1. intermetallic HfPd5 in F-43m: DFT-PBE volumetric mass density 11.90 g cm⁻³, mean nearest-neighbour (NN) spacing 2.744 Å, lattice parameter along the a axis 7.347 Å, mean Hf-site bond distance (CN = 16) 3.080 Å
2. Hg3SeTe2 in P3m1: DFT-PBEsol volumetric mass density 7.914 g cm⁻³, mean nearest-neighbour (NN) spacing 2.751 Å, lattice parameter along the a axis 4.519 Å, c lattice constant 22.21 Å, mean Hg-site bond distance (CN = 4) 2.772 Å
3. Sn2TiMo2S10 in P-3m1: rVV10 volumetric mass density 4.264 g cm⁻³, mean nearest-neighbour (NN) spacing 2.514 Å, lattice parameter along the a axis 3.513 Å, c lattice constant 29.06 Å, mean Ti-site bond distance (CN = 6) 2.462 Å
4. La3BiO4Cl4 in I4mm: DFT-PBE volumetric mass density 5.822 g cm⁻³, mean nearest-neighbour (NN) spacing 2.618 Å, lattice parameter along the a axis 5.775 Å, c lattice constant 14.22 Å, mean Bi-site bond distance (CN = 4) 2.297 Å